Simulation summary

A Zn atom (bonded to 4 O; 2.67 Å from the defect) at an O vacancy holding one H (charge +1; as H on metal; the missing O was bonded to 2 Ga and 1 Zn; nearest metals Ga at 1.8 Å, Ga at 2.0 Å, Zn at 2.7 Å, Zn at 2.9 Å and Zn at 3.2 Å) in a-InGaZnO₄ obtained at a quenching rate of 3 K ps⁻¹ was studied in HSE06 on r²SCAN geometries (remark: such values missed their lab check; a learned potential made the glass), where its quadrupole coupling C_Q of ⁶⁷Zn equals 31.7 MHz.